r2SCAN meta-GGA predicts that a substitutional Os impurity at the Ti site (Os<sub>Ti</sub>) in rutile titanium dioxide (space group P4<sub>2</sub>/mnm) (net spin moment: 1 μB for charge +3, 2 μB for charge +2) (remark: depends on the cell's size; such barriers missed their lab check, and real ones can be far lower) has a Marcus barrier for electron capture in charge state +3 of 0.27 eV. r2SCAN meta-GGA predicts that the In-Lu pair (In<sub>Hf</sub>–Lu<sub>Hf</sub>) in m-hafnium oxide (net spin moment: 0 μB for charge 0, 1 μB for charge -1) (remark: one charge is never the lowest (negative U); one vibration describes it poorly; from an extrapolated curve; such barriers missed their lab check, and real ones can be far lower) has a Marcus barrier for electron capture in charge state 0 of 0.03 eV. HSE06 hybrid DFT predicts that the Bi-Si pair (Bi<sub>Si</sub>–Si<sub>i</sub>) in Si (silicon) (N↑ − N↓ equivalent to 0 μB at q = +1 and 1 μB at q = 0, higher-lying local minimum at q = 0) (remark: such barriers missed their lab check, and real ones can be far lower) has a Marcus barrier for electron capture in charge state +1 of 0.05 eV. DD-r2SCAN predicts that S on O's site in HfZrO4 (space group Pc) (on the O site with 2 Hf + 1 Zr neighbours at a mean 2.11 Å, net spin 1 μB at charge +1 and 0 μB at charge 0) (remark: one charge is never the lowest (negative U); the host also self-traps holes; such barriers missed their lab check, and real ones can be far lower) has a non-radiative hole-capture barrier by Marcus theory, starting from charge state 0 of 0.20 eV. DD-r2SCAN gives a substitutional Ca impurity at the Ga site (Ca<sub>Ga</sub>) in beta-gallium oxide (6-fold O-coordinated Ga site, mean distance 2.00 Å, total magnetic moment 2 μB for q = +1 and 1 μB for q = 0, metastable configuration for q = 0) (remark: the carrier changes its orbital on the way; the host also self-traps holes; such barriers missed their lab check, and real ones can be far lower) a non-radiative hole-capture barrier by Marcus theory, starting from charge state 0 of 0.00 eV. DD-r2SCAN gives Mg on Si's site next to P on C's site in 4H-SiC (space group P63mc) (on the quasi-cubic site of C and the quasi-cubic site of Si, net spin 2 μB at charge +1 and 1 μB at charge 0) (remark: the spin is unsure; such barriers missed their lab check, and real ones can be far lower) a non-radiative hole-capture barrier by Marcus theory, starting from charge state 0 of 0.02 eV. HSE06 hybrid DFT gives a substitutional vanadium impurity at the Y site in cubic yttrium oxide (space group Ia-3) (Y site with 6 O ligands, mean bond length 2.28 Å, net spin moment 1 μB when the charge is +3 and 0 μB when it is +2) (remark: the host also self-traps holes; from an extrapolated curve; such barriers missed their lab check, and real ones can be far lower) a non-radiative hole-capture barrier by Marcus theory, starting from charge state +2 of 0.19 eV. HSE06 hybrid DFT gives the Fe-vacancy pair (Fe<sub>Ga</sub>–v<sub>Ga</sub>) in GaN (gallium nitride) (net spin moment: 5 μB for charge -1, 6 μB for charge -2) (remark: may be a broken-symmetry spin state; the spin is unsure; such barriers missed their lab check, and real ones can be far lower) a non-radiative hole-capture barrier by Marcus theory, starting from charge state -2 of 0.97 eV.